{"compound": "Co₄FeZr", "space_group": "F4̄3m", "method": "r2SCAN", "volume [Å3/atom]": 12.7}
{"compound": "HgPbSe₂", "space_group": "P3m1", "method": "r2SCAN", "volume [Å3/atom]": 30.2}